DFT results

formula & symmetry & case & theory & remark & result \\
\hline
La-Sc-Sn compound La$_{9}$ScSn$_{2}$ & No. 123 & neutral v$_\text{La}$ center (site 1 of 4), supercell size: 24 atoms & HSE06 hybrid DFT & - & electronic density of states near the Fermi level (within about 0.4 eV) 0.921 states/eV per atom \\
Ta-Mo compound Ta$_{13}$Mo$_{3}$ & No. 38 & neutral He$_\text{i}$ center, supercell size: 32 atoms & DFT (PBEsol) & - & electronic density of states near the Fermi level (within about 0.4 eV) 1.010 states/eV per atom \\
strontium gallium aluminum silicide (Sr$_{2}$Ga$_{6}$Al$_{7}$Si) & No. 1 & dopants on mutually distant sites & DFT-LDA & - & electronic density of states near the Fermi level (within about 0.4 eV) 0.302 states/eV per atom \\
hafnium titanium chromium nitride (Hf$_{2}$Ti$_{2}$Cr$_{3}$N$_{7}$) & No. 160 & As$_\text{N}$ center (site 6 of 7), As doping level: 4.76% & DFT (PBEsol) & doubtful & electronic density of states near the Fermi level (within about 0.4 eV) 0.382 states/eV per atom; largest local magnetic moment (spin contribution) 2.054 Bohr magnetons \\
Ta-Ir-Cu compound TaIr$_{2}$Cu & No. 123 & Mo$_\text{Ta}$ center, substitution level 1/8 & DFT (PBEsol) & - & electronic density of states near the Fermi level (within about 0.4 eV) 0.442 states/eV per atom \\
fluorite-type PtSn$_{2}$ & No. 225 & Ta$_\text{Pt}$ center, substitution level 1/8 & r²SCAN-L & - & electronic density of states near the Fermi level (within about 0.4 eV) 0.439 states/eV per atom \\
tantalum niobium tungsten sulfide (TaNb$_{2}$WS$_{8}$) & No. 25 & As$_\text{S}$ center (next to 1 Nb and 2 Ta), substitution level 1/16 & HSE06 hybrid DFT & - & electronic density of states near the Fermi level (within about 0.4 eV) 0.379 states/eV per atom \\
Ta$_{5}$Nb$_{3}$C$_{2}$N$_{2}$ & No. 156 & vanadium on the Nb site (site 1 of 3), substitution level 1/12 & DFT (PBEsol) & - & electronic density of states near the Fermi level (within about 0.4 eV) 0.379 states/eV per atom \\
Nb-Mn-Pt compound Nb$_{2}$Mn$_{3}$Pt & No. 194 & Pd$_\text{Pt}$ center, substitution level 1/6 & HSE06 hybrid DFT & - & electronic density of states near the Fermi level (within about 0.4 eV) 0.567 states/eV per atom \\
Ta-Mo compound TaMo$_{10}$ & No. 12 & neutral Ta$_\text{Mo}$ center (site 3 of 5), supercell size: 33 atoms & DFT (PBEsol) & - & electronic density of states near the Fermi level (within about 0.4 eV) 0.564 states/eV per atom \\
W-Ta-Nb compound WTa$_{4}$Nb$_{2}$ & No. 8 & - & WC & - & electronic density of states near the Fermi level (within about 0.4 eV) 1.185 states/eV per atom \\
Rh6Al2B & Fm-3m & - & r2SCAN meta-GGA & - & electronic density of states near the Fermi level (within about 0.4 eV) 0.695 states/eV per atom \\